Calculated properties

Q: What does PET-OMat-S (machine-learned potential) give for tetragonal ordered Ta0.5Nb0.5Zn2Tl in P4/mmm, #123 ((110) in-plane biaxial strain of +1%)?
A: The strain energy Es is 2.108 meV/atom and the average in-plane stress (σxx + σyy)/2 (tensile > 0) is 1.881 GPa.

Q: What does DFT (r2SCAN) give for kesterite Cu2Se4SnZn (+3% shear deformation between [100] and [001])?
A: The strain energy Es is 2.451 meV/atom and the σ_shear is 1.125 GPa.

Q: What does DFT (r2SCAN) give for NaSbO3 in Cmcm (+2% uniaxial strain along [010], other dimensions held)?
A: The strain energy Es is 4.467 meV/atom and the uniaxial stress (+ tensile, − compressive) is 6.258 GPa.

Q: What does SevenNet-0 (machine-learned potential) give for AlCTi2 MAX phase (-3% [1-100] uniaxial strain, lateral dimensions fixed)?
A: The strain energy Es is 9.565 meV/atom and the uniaxial stress (+ tensile, − compressive) is -7.434 GPa.